Computed values

lutetium stannate in Fd3̄m by r²SCANh, of the electrons alone, at long wavelengths -> birefringence 0.000, refractive index 1.970
AuZn₂F₅ in C2/c by r²SCAN0 -> formation energy -2.1 eV/atom
HgBeSi₂Sb₄ in I4̄ by r2SCAN -> volume 27 Å³/atom
Mg₂TiO₅B in Pbam by r2SCAN -> density 3.56 g/cm³, energy above competing phases 26 meV/atom, cohesive energy 6.14 eV/atom